Calculated properties

Compound & Space group & Theory & Result & measured \\
\hline
CsRhAuAs & P4/nmm & r2SCAN & volume 26.5 Å³/atom & - \\
AgAlI$_4$ & I$\bar{4}$, tetragonal & PBE & net moment 0.00 μB/atom & - \\
Bi$_2$SnTe$_4$ & R$\bar{3}$m, rhombohedral & r2SCAN & density 7.09 g/cm³; cohesive energy 2.69 eV/atom & density 7.49 g/cm³ (trigonal, calculated from lattice parameters) \\
RbFeCl₄ & Pnma & r2SCAN+U+rVV10 & energy of formation -1.50 eV/atom & - \\
NaFeOF$_2$ & Pna2$_1$, orthorhombic & r2SCAN+U & largest atomic moment 3.79 μB; magnetisation 0.00 T; lead of parallel spins over the best other order -256 meV per magnetic atom & - \\
InO(OH) & Pmn2$_1$, orthorhombic & r2SCAN+rVV10 & energy of formation -1.63 eV/atom & - \\
Cs$_2$NaCeF$_6$ & Fm$\bar{3}$m, cubic & r2SCAN+U & density 4.62 g/cm³; energy above competing phases 3 meV/atom & - \\
GeNBr & P21 & r2SCAN+rVV10 & net moment 0.00 μB/atom & - \\